Calculations on a sheet of WMoO6 (-2% biaxial strain in its plane) with r2SCAN meta-GGA (remark: doubtful) yield an EA of 7.80 eV.